r2SCAN+U run on NiMn2Ti3P6O24 [No. 146], 600 K finished: frequency below which heat is carried (50%) = 45 cm-1, frequency below which heat is carried (90%) = 211 cm-1
r2SCAN+U run on YFeW2O8 [P-1], at 300 K finished: frequency below which heat is carried (50%) = 53 cm-1, frequency below which heat is carried (90%) = 260 cm-1
r2SCAN run on Cu3Sr2O4Cl2 [No. 139], 600 K finished: frequency below which heat is carried (50%) = 63 cm-1, frequency below which heat is carried (90%) = 297 cm-1
r2SCAN+U run on NiCuO2 [No. 12], 600 K finished: frequency below which heat is carried (50%) = 88 cm-1, frequency below which heat is carried (90%) = 226 cm-1
r2SCAN+rVV10 run on Au3NbTe4 [P-43m], at 300 K finished: frequency below which heat is carried (50%) = 18 cm-1, frequency below which heat is carried (90%) = 30 cm-1
r2SCAN run on Al2Rb2Sb2O7 [No. 164], 600 K finished: frequency below which heat is carried (50%) = 54 cm-1, frequency below which heat is carried (90%) = 202 cm-1
r2SCAN run on Sr2TaN3 [C2/c], at 300 K finished: frequency below which heat is carried (50%) = 47 cm-1, frequency below which heat is carried (90%) = 168 cm-1
r2SCAN run on Cr5ZnS8 [No. 119], 600 K finished: frequency below which heat is carried (50%) = 58 cm-1, frequency below which heat is carried (90%) = 160 cm-1